clean Cu(100), Si atom (in ClH2Si; bonded to 2 H and Cl, and to 4 Cu of the surface) of the adsorbed product of the step SiH2Cl2 → SiH2Cl* + Cl*, coverage 0.99 × 10¹⁴ cm⁻² | r2SCAN ΔSCF on r2SCAN+rVV10 geometries (remark: its lab check passed, but had no case like this; the product may have lower forms) | core-level Si 2p3/2 binding energy (from the Fermi level, calibrated to one measured line): 100.52 eV
Ga at the Σ9 (221)[1-10] symmetric tilt grain boundary in bcc Mo, most stable interstitial site, one solute atom per 0.89 nm² | r²SCAN (remark: this method missed its lab check) | segregation energy from a substitutional site in bulk Mo (negative if bound): -0.51 eV
AlNi (space group #221), potassium diffusion by exchange with a vacancy, substitutional on the Ni site, paired with a Ni vacancy, chemical potentials limited by the elemental phases or spontaneous vacancy formation, competing compounds neglected | r²SCAN (remark: this method missed its lab check; may not be converged with the cell's size; an upper bound; diffusion in real samples may be far faster) | activation energy of diffusion with equilibrium vacancies (Ni-rich): 3.65 eV | activation energy of diffusion with equilibrium vacancies (Al-rich): 2.59 eV
polar orthorhombic (Pca21) ZrO2 with La on 6.25% of the cation sites and W on 3.12% of the cation sites, σ = 0, Zr29La2WO64 SQS (one configuration), homogeneous P reversal through P4_2/nmc | r2SCAN+rVV10 | mean travel of the anions relative to the cations: 0.557 Å | effective charge of an anion over its travel: -1.97 e
amorphous In-Ga-Zn-O (In:Ga:Zn = 3:2:1), In atom (bonded to 6 O at 2.10 to 2.32 Å), pristine structure from quench run 8 | HSE06 on r2SCAN geometries (remark: such values missed their lab check, which had only other elements; a learned potential made the glass) | quadrupole coupling C_Q of ¹¹⁵In: -167 MHz
TaSi2 (space group #180), hydrogen interstitial, most favorable position, H surrounded by 2 Si and 2 Ta atoms | r²SCAN | shortest H-Si distance: 1.86 Å | shortest H-Ta distance: 1.90 Å | distance of H from the nearest ideal Si site: 1.72 Å
gas-phase silylation Co(tmeda)Cl2 + SiH2Cl2 → Co(SiHCl2)(tmeda)Cl + HCl, tmeda: tetramethylethylenediamine | PBE0-D3(BJ)//ωB97X-D3(BJ) (remark: not checked against measurements) | activation enthalpy at 298 K (from separated reactants, quartet path): 120.2 kJ/mol
α-Al2O3 (space group R-3c), Mg on Al's site next to Y on Al's site, charge +1, spin 1, about C1 symmetry, nucleus: Al with 6 O at 1.80 to 2.13 Å, 2.13 Å from the atom with the most spin | PBEsol on HSE06 geometries | quadrupole coupling eQVzz/h of ²⁷Al: 6.23 MHz | net spin on the atom (in its Voronoi cell): -0.009 electrons
hexagonal La2O3 (space group #164), pair made of an oxygen-site vacancy and oxygen-site fluorine, charge -3, spin 1, on the O site with 6 La at a mean 2.73 Å and the O site with 4 La at a mean 2.39 Å, about C1 symmetry, nucleus: La with 6 O at 2.41 to 2.94 Å, 3.71 Å from the atom with the most spin | HSE (remark: hardly checked against measurements for such a metal; the ground state is unsure; the orbital term is left out, and may be large; the isotropic part lacks core polarization) | principal ¹³⁹La hyperfine value (smallest in size): -8.68 MHz | principal ¹³⁹La hyperfine value (middle in size): -10.1 MHz | principal ¹³⁹La hyperfine value (largest in size): -19.3 MHz
a-InGaO (In:Ga = 2:1), O atom (bonded to 2 In and 1 Ga; 3.17 Å from the defect) at interstitial H (charge +1; as a hydroxyl; nearest metals In at 2.6 Å, In at 2.6 Å, In at 2.8 Å, Ga at 2.8 Å and Ga at 3.0 Å) | LAK on r2SCAN geometries (remark: such values missed their lab check; a learned potential made the glass) | quadrupole coupling C_Q of ¹⁷O: 4.97 MHz
dissociation of adsorbed SiH3N(CH3)2 into adsorbed N(CH3)2 and SiH3 on the Ni/Si-terminated NiSi(111) surface bearing 1.7 CH2CHCH2 per nm², slab area 1.16 × 10⁻¹⁴ cm² per cell | r2SCAN+rVV10//rev-vdW-DF2 (remark: the same calculation in rev-vdW-DF2 missed its lab check on clean surfaces' barriers) | energy of the transition state relative to the gas-phase reactant: -0.86 eV
amorphous In-Ga oxide (In:Ga = 3:1), O atom (bonded to 4 In; 3.34 Å from the defect) at an O vacancy (charge +2; the missing O was bonded to 3 In and 1 Ga; nearest metals In at 2.1 Å, Ga at 2.4 Å, In at 2.5 Å, In at 2.7 Å and Ga at 3.3 Å) | LAK on r2SCAN geometries (remark: such values missed their lab check; a learned potential made the glass) | quadrupole coupling C_Q of ¹⁷O: -2.18 MHz
Na atom occupying an Mo site in amorphous Mo2C, sample mean, one value per site | PBEsol on r2SCAN geometries (remark: not checked against measurements; a learned potential made the glass; only 1 site gave a value; sites were chosen for an easy hop of the host's atom) | binding energy to a neighbouring Mo vacancy (positive if they attract): 0.35 eV | barrier to hop into a neighbouring Mo vacancy: 0.15 eV | activation energy of the vacancy hop relative to Mo's own (barrier difference less binding): -0.90 eV
otherwise adsorbate-free β2(2×4) GaAs(001), reaction AsH3(g) + CH3* → AsH2* + CH4(g) (exchange with a surface group; the molecule's H atom bonds to the surface group's C atom, and the rest of the molecule stays on the surface) at a surface Ga atom at the trench's edge, H on an adjacent As, 2.55 nm² surface cell | r2SCAN+rVV10 (remark: not checked against measurements) | activation barrier (from the adsorbed state): 1.19 eV | transition-state energy (relative to the separated reactants): 0.54 eV | overall barrier (largest rise from any state to a later one, desorption included): 1.19 eV
In2O3 in the amorphous state, In atom (bonded to 4 O; 3.99 Å from the defect) at an O vacancy (charge +2; the missing O was bonded to 3 In; nearest metals In at 2.3 Å, In at 2.4 Å, In at 3.3 Å, In at 3.4 Å and In at 4.0 Å) | LAK on r2SCAN geometries (remark: such values missed their lab check, which had only other elements; a learned potential made the glass; includes a lasting rearrangement of the glass) | quadrupole coupling C_Q of ¹¹⁵In: 258 MHz
amorphous In-Zn oxide (In:Zn = 5:1), Zn atom (bonded to 4 O; 3.35 Å from the defect) at an O vacancy (charge 0; the missing O was bonded to 3 In and 1 Zn; nearest metals In at 2.0 Å, In at 2.2 Å, In at 2.5 Å, Zn at 3.3 Å and In at 3.5 Å) | LAK on r2SCAN geometries (remark: such values missed their lab check; a learned potential made the glass; it may ionize in a larger cell) | quadrupole coupling C_Q of ⁶⁷Zn: 36.9 MHz
amorphous HfO2 with 6.7 OH per nm², Al atom (bonded to H and 2 C, and to O of the surface) of intact adsorbed AlHMe2, coverage 0.84 per nm² | r2SCAN+rVV10 (remark: one small patch, and a learned potential made the glass) | bond length Al-H: 1.66 Å | bond length Al-C: 1.97 Å | bond length Al-O (to the surface): 1.84 Å | height above the adsorbate-free surface's top heavy atom: -0.9 Å
the aqueous oxidation of the Si-Si bond of SiH2(OH)-SiH3 (a cluster model of silicon) by H2O2 with F⁻, 3 further explicit waters, etchant at 1 mol/L, its parts already together, multistep oxidation | ωB97M-V/C-PCM//B3LYP-D4 (remark: this method missed its lab check; the change with temperature is unreliable) | log10 of the Eyring rate per bond in s⁻¹ (80 °C, 1 mol/L of preassociated etchant): 3.7
amorphous In-Ga-Zn-O (In:Ga:Zn = 1:1:2), metal with a share of the trapped electrons at interstitial H (charge -1; with two electrons trapped on metals) | HSE06 on r2SCAN geometries (remark: such values missed their lab check, which had only other elements; a learned potential made the glass; most sites may ionize in a larger cell; some sites aren't minima in HSE06; most sites include a lasting rearrangement of the glass; most sites are probably less stable than at charge +1) | size of the quadrupole coupling C_Q of ¹¹⁵In (mean over the 5 sites where it's bonded to 5 O): 195 MHz
Cu(P(CH3)3)Cp adsorbed on Al-terminated θ-CuAl2(001) precovered with 6.0 C2H5 per nm², slab area 1.83 × 10⁻¹⁴ cm² per cell | rev-vdW-DF2 (remark: this method missed its lab check on clean surfaces; the search may have missed a lower arrangement of the layer; it binds differently on the clean surface) | change in adsorption energy from the clean surface (positive if weaker): 1.19 eV
a-InGaZnO4 (cooling rate 270 K/ps), metal with the most spin at an O vacancy holding one H (charge 0; with one electron trapped on metals) | LAK on r2SCAN geometries (remark: not checked against measurements; a learned potential made the glass; the isotropic part lacks core polarization; such forms are almost never the stable ones; some sites may ionize in a larger cell; some sites aren't minima in HSE06; some sites have a separate and much higher structure than the next lower charge's) | isotropic ¹¹⁵In hyperfine coupling (mean over 15 sites where that is In): 5506 MHz | isotropic ¹¹⁵In hyperfine coupling (lowest of 15 sites where that is In): 3001 MHz | isotropic ¹¹⁵In hyperfine coupling (highest of 15 sites where that is In): 7379 MHz | scatter (1σ) of the isotropic ¹¹⁵In hyperfine coupling (over 15 sites where that is In): 1452 MHz | isotropic ¹¹⁵In hyperfine coupling (mean over the 5 sites where it's bonded to 3 O): 5612 MHz | isotropic ¹¹⁵In hyperfine coupling (mean over the 6 sites where it's bonded to 4 O): 6160 MHz
slab model of the orthorhombic Pca21 ZrO2 (101) surface (free-standing, 8 cation layers), P ∥ c, 1 × (3 O → 2 N) on each face per 37 Å² cell, ± faces defined by the as-cut P | PBEsol on r2SCAN+rVV10 geometries (remark: not checked against measurements; the film left that phase as it relaxed, and what it became depends on the search; the bare film is only metastable) | energy change from the bare film (per 3 O replaced by 2 N, taking up NH3 and giving off H2O, negative if favorable): 3.552 eV
α-cristobalite SiO2(101) with 4.9 single silanols per nm², reaction Zr-O-H* + GaMe3 → Zr-O-GaMe2* + CH4 (next cycle's ligand exchange; following O-H* + ZrCl4 → O-ZrCl3* + HCl and then O-ZrCl3* + H2O → O-ZrCl2(OH)* + HCl and then O-ZrCl2(OH)* + H2O → O-ZrCl(OH)2* + HCl and then O-ZrCl(OH)2* + H2O → O-Zr(OH)3* + HCl; the grafted Zr is bonded to one O and one OH of the surface), 1.63 nm² cell | transition-state theory on RPBE//r2SCAN+rVV10 (remark: r2SCAN+rVV10 missed its lab check on barriers) | log10 of the rate of crossing the barrier in s⁻¹ (from the gas at 1 Torr, per free site, 100 °C): -11.9 | log10 of the rate of crossing the barrier in s⁻¹ (from the gas at 1 Torr, per free site, 200 °C): -9.5 | log10 of the rate of crossing the barrier in s⁻¹ (from the gas at 1 Torr, per free site, 300 °C): -7.9 | log10 of the rate of crossing the barrier in s⁻¹ (from the gas at 1 Torr, per free site, 400 °C): -6.8
post-reaction complex of the ligand exchange SiCl3CH3 + Al(CH3)3 → SiCl2(CH3)2 + Al(CH3)2Cl in the gas phase, multiplicity: singlet | ωB97X-D3(BJ) | Si-Cl distance (bond that the reaction breaks): 3.72 Å | Si-Cl Mayer bond order (bond that the reaction breaks): 0.03 | Al-C distance (bond that the reaction breaks): 3.93 Å | Al-C Mayer bond order (bond that the reaction breaks): 0.00 | Si-C distance (bond that the reaction forms): 1.84 Å | Si-C Mayer bond order (bond that the reaction forms): 1.19